DFT results

a free-standing (011) film of 8 cation layers cut from polar orthorhombic (Pca21) ZrO2, polar axis c, with 1 NH3 taken up on each face per 38 Å² cell by r2SCAN+rVV10 (remark: not checked against measurements; it may have no barrier to the lower form; only metastable) -> mean bond length in cation layer 7 (counted from the polarization's positive face) 2.138 Å, mean bond length in cation layer 8 (counted from the polarization's positive face) 2.116 Å
polar o-phase (Pca21) HfO$_2$ (101) film with 8 layers of metal ions and vacuum on both sides, c is the polar axis, O adatoms bound as peroxide, 3 per 36 Å² on each surface by r2SCAN+rVV10 (remark: not checked against measurements; it may have no barrier to the lower form; only metastable) -> mean bond length in cation layer 7 (counted from the polarization's positive face) 2.115 Å, mean bond length in cation layer 8 (counted from the polarization's positive face) 2.137 Å
polar o-phase (Pca21) Hf$_{0.5}$Zr$_{0.5}$O$_2$ (011) film with 8 layers of metal ions and vacuum on both sides, P$_s$ along c, interleaved Hf and Zr atomic layers, H⁺(ads) on the negative surface and OH⁻(ads) on the positive, 1 each per 37 Å² cell by r2SCAN+rVV10 (remark: not checked against measurements) -> mean bond length in cation layer 7 (counted from the polarization's positive face) 2.146 Å, mean bond length in cation layer 8 (counted from the polarization's positive face) 2.087 Å